* (001)-oriented AgCu2PSe4 surface (I-42m, No. 121): DFT-r2SCAN surface energy 0.30 J/m2